| formula | case | method | remark | free-surface segregation energy, ΔE_seg^FS, relative to substitutional solute in bulk Cu, with the solute where cleavage leaves it (negative = segregation favored) [eV] |
|---|---|---|---|---|
| Mg impurity at the fcc Cu Σ9[11̄0](111)/(1̄1̄5) asymmetric tilt grain boundary | one segregated atom for every 1.00 nm² of boundary | r2SCAN | not checked against measurements | -0.60 |